Computed values

We ran OFR2 on orthorhombic ScPtGa (space group Pnma, #62) and found that its DOS near E_F (about ±0.4 eV) is 0.518 states/eV per atom. We ran r2SCAN meta-GGA on monoclinic Y₂PdGa₂ (space group C2/m, #12) and found that its volume per atom is 21.4 Å³ per atom. When a (110)-oriented surface of orthorhombic Ti₃GeC (space group Cmcm, #63) (12.1 Å slab) is calculated with DFT-LDA, the computed band gap is 0.00 eV. We ran HSE12 on a substitutional Ga impurity at the Ge site (GaGe) in tetragonal zinc germanium arsenide (space group P4̄m2, #115) (1-in-8 replacement) (remark: doubtful) and found that its DOS near E_F (about ±0.4 eV) is 0.178 states/eV per atom. When orthorhombic Ta₃Nb₃W₄Mo₄ (space group Cmmm, #65) is calculated with PET-MAD-S 1.6 (machine-learned potential), the formation enthalpy is -0.04 eV per atom. When a neutral F interstitial (Fᵢ) in tetragonal Rb₂KPdF₆ (space group I4/m, #87) (supercell size: 30 atoms) is calculated with r2SCAN-L, the DOS near E_F (about ±0.4 eV) is 0.405 states/eV per atom. We ran HSE06 hybrid DFT on a neutral missing Ga atom (VGa) (site 3 of 3) in tetragonal In₄Ga₃AlSe₈ (space group P4̄2m, #111) (32-atom cell, chemical potentials of the pure elements) (remark: doubtful: it includes the strain energy of another functional's geometry) and found that its formation energy E_f is 3.81 eV. We ran GGA-PBEsol on rhombohedral gadolinium nickelate (space group R3̄c, #167) and found that its lattice parameter along the a axis is 5.380 Å and its c lattice constant is 12.41 Å. When a neutral missing Ga atom (VGa) in trigonal LaCuGa (space group P31m, #157) (27-atom cell, chemical potentials of the pure elements) is calculated with GGA-PBEsol, the formation energy E_f is 2.11 eV. We ran r2SCAN meta-GGA on orthorhombic In₂Au₆SnSb (space group Pmm2, #25) (remark: doubtful) and found that its excess enthalpy over a mechanical mixture of Pmmn InAu₃Sn and Pmmn InAu₃Sb is -2.480 meV per atom. We ran HSE06 hybrid DFT on a neutral missing P atom (VP) (site 5 of 5) in monoclinic InGa₇P₅As₃ (space group Cm, #8) (32-atom cell, chemical potentials of the pure elements) (remark: doubtful: it includes the strain energy of another functional's geometry) and found that its formation energy E_f is 3.50 eV. We ran GGA-PBEsol on a (100)-oriented surface of orthorhombic ordered Cd₀.₆Hg₀.₄Te (space group Imm2, #44) (9.2 Å slab) and found that its ionisation energy is 5.11 eV.